DFT results

Formula, Symmetry, Theory, Result, lab value
K2AgCuCl6, "P21/c, No. 14", r2SCAN+rVV10, density 3.24 g/cm³; energy above competing phases 3 meV/atom; cohesive energy 3.07 eV/atom; states at Fermi level 0.15 per eV per atom, -
Hf2Ta2O9, P2/c, r2SCAN, energy of formation -3.40 eV/atom, -
PCl5, P63/mmc, r2SCAN+D4, density 2.16 g/cm³; energy above competing phases 32 meV/atom, PCl5 (phase not stated): density = 2.205 g/cm³ (194 K)
Ba2ZnWO6, "Fm-3m, No. 225", HSE06, calculated least direct gap 4.56 eV; calculated band gap with spin-orbit coupling 4.46 eV, -
Li2Al2SeSCl4, "C2, No. 5", r2SCAN+rVV10, density 2.34 g/cm³; cohesive energy 3.89 eV/atom, -
B2 FeRh, "Pm-3m, No. 221", r2SCAN, largest atomic moment 3.43 μB; magnetisation 1.92 T; size of the spin polarisation at Fermi level 82 %; lead of parallel spins over the best other order 28 meV per magnetic atom, "ordered moment = 3.17 μB (CsCl type, for Fe, ferromagnetic state above 320 K, near-equiatomic), saturation moment per atom = 1.85 μB (CsCl-type, polycrystal, 52.0 at.% Rh; high-temperature ferromagnetic phase, extrapolated to 0 K, magnetization)"
MnTe, "Pnma, No. 62", "r2SCAN linear response, mean field", mean-field Néel temperature by linear response 564 K, -
KNi2F5, "C2/m, No. 12", r2SCAN+rVV10, net moment 0.00 μB/atom, -
CrBrCl, "C2/c, No. 15", r2SCAN+U, largest atomic moment 3.47 μB; magnetisation 0.00 T; lead of parallel spins over the best other order -9.2 meV per magnetic atom, -
AlCrO2(OH)2, "Pc, No. 7", PBE, volume 8.4 Å³/atom, -
Ba2AgO3, "Immm, No. 71", HSE06, band gap by HSE06 1.25 eV, -
Tl3In3Se2S4, R-3m, r2SCAN, volume 25.2 Å³/atom, -